DFT results

Task: estimate the DFT (r2SCAN) result for an O atom (bonded to 1 In and 3 Zn; 2.73 Å from the defect) at an O vacancy holding one H (charge +1; as H on metal; the missing O was bonded to 1 In, 1 Ga and 1 Zn; nearest metals Zn at 1.9 Å, In at 2.1 Å, Ga at 2.7 Å, Zn at 3.4 Å and Zn at 3.4 Å) in InGaZnO4 (amorphous, low density, 5.53 g/cm³) (remark: such values missed their lab check; a learned potential made the glass; includes a lasting rearrangement of the glass).
Answer: quadrupole coupling C_Q of ¹⁷O -1.73 MHz and field-gradient asymmetry η 0.89